RPBE ΔSCF on r2SCAN+rVV10 geometries run on clean Ru(0001) surface, S atom (in C6H13S; bonded to C, and to 3 Ru of the surface) of reacted HexSH (split into C6H13S (on Ru) and H (on Ru)), adsorbed at a surface density of 0.99 × 10¹⁴ per cm² (remark: its lab check passed, but had no case like this; other products may be lower) finished: S 2p3/2 BE (vs. EF, one-point calibration to experiment) = 162.79 eV
rev-vdW-DF2 with HSE06 band edges run on HfO2 (P42/nmc), Nb on Hf's site, with the pure elements as reservoirs (remark: not checked against measurements) finished: formation energy ΔEf with the Fermi level at the center of the bandgap = 2.33 eV, q minimizing the formation energy E_f(q) at EF = Eg/2 above the VBM = 1 e
HSE06 run on sinoite (Si2ON2), Mo interstitial defect (Mo_{i}) (remark: a lower state may be missing; a charge may not be stable; a further charge may be stable; the carriers may be the host's own; this method missed its lab check) finished: minimum stable charge q_min = -4 e
ωB97M-V/SMD//B3LYP-D4 run on the aqueous reaction CH3C(O)OOH + Si2H6 → CH3COOH + SiH3(OSiH3), undissociated molecules at 1 mol/L in pure water, no explicit solvent (remark: checked against only a few measurements) finished: ΔG of reaction (25 °C) = -506.0 kJ/mol, electronic reaction energy ΔE = -512.0 kJ/mol